Computed values

AuTe2Cl (Cmcm) (+1% uniaxial strain along [100], other dimensions held) was studied in PBE+D3(BJ) (remark: doubtful), where its near-Fermi-level density of states (DOS, window half-width ≈ 0.2 eV) equals 0.124 states/eV per atom.
BeO (P42/mnm) (-1% biaxial strain in the (001) plane) was studied in DFT (r2SCAN), where its lowest optical-branch frequency at the BZ center (negative for an imaginary mode) equals 182.6 1/cm and its ε∞ (isotropic average) equals 2.879. In the lab, unstrained BeO (P63mc) shows an electronic permittivity of 3 (optical dielectric constant).